Calculated properties

α-cristobalite SiO2(101) with 4.9 single silanols per nm², surface O atom (bonded to H, and to Si of the adsorbate; accepting an H bond from O, donating an H bond to O; 0.9 Å above the adsorbate-free surface's top heavy atom) beside reacted SiH2 (turned into H3OSi (with OH from the slab, on Si)), coverage 0.61 per nm²
functional: r²SCAN on r²SCAN+rVV10 geometries
remark: other products may be lower
O Bader charge (ground state): -1.48 e
Bader charge on O in the core-hole state, including the charge of the hole: -0.88 e

hydroxylated α-Al2O3(0001), with 15.3 bridging OH per nm², surface O atom (bonded to 2 H and 2 Al; donating 3 H bonds to O; level with the adsorbate-free surface's top heavy atom) beside reacted hexafluoroacetylacetone (enol) (split into C5HF6O2 (with no bond to the surface) and H (on O)), coverage 0.73 per nm²
functional: r²SCAN on r²SCAN+rVV10 geometries
remark: other products may be lower
O Bader charge (ground state): -1.48 e
Bader charge on O in the core-hole state, including the charge of the hole: -0.98 e

amorphous InGaZnO₄ surface with OH at an areal density of 6.9 nm⁻², O atom (bonded to 2 O) of intact adsorbed O3, θ = 0.86 nm⁻²
functional: r²SCAN on r²SCAN+rVV10 geometries
remark: one small patch, and a learned potential made the glass; the surface is metastable, as it has a lower form; a bond of the surface opens; less sure, as electrons probably drifted into a level that the hole pulls down
Bader charge on O in the core-hole state, including the charge of the hole: 0.02 e
core-hole-induced increase in the adsorbate's Bader electron count (overestimates CT): 0.43

bare monoclinic HfO2(001), surface O atom (bonded to H and 2 Hf; donating an H bond to O; level with the adsorbate-free surface's top heavy atom) beside reacted acetylacetone (enol) (split into C5H7O2 (on Hf) and H (on O)), coverage 0.95 per nm²
functional: r²SCAN on r²SCAN+rVV10 geometries
remark: the surface is metastable, as it has a lower form; other products may be lower
O Bader charge (ground state): -1.37 e
Bader charge on O in the core-hole state, including the charge of the hole: -0.83 e

pristine RuAl(110), O atom (in C6H15O3Si; bonded to C and Si) of reacted Si(OEt)4 (split into C6H15O3Si (on Al and Ru) and C2H5O (on Al and Ru)), θ = 1.00 nm⁻²
functional: r²SCAN on r²SCAN+rVV10 geometries
remark: other products may be lower; the hole is probably overscreened in this small cell
Bader charge on O in the core-hole state, including the charge of the hole: -0.80 e
core-hole-induced increase in the adsorbate's Bader electron count (overestimates CT): 0.69

monoclinic ZrO2 in P21/c, Ti on Zr's site, charge 0, atom: O with 3 Zr at 2.13 to 2.22 Å and 1 Ti at 2.33 Å, 2.3 Å from the defect
functional: r²SCAN
net Bader charge on O in the ground state: -1.33 e
change in O Bader charge relative to the perfect crystal: 0.03 e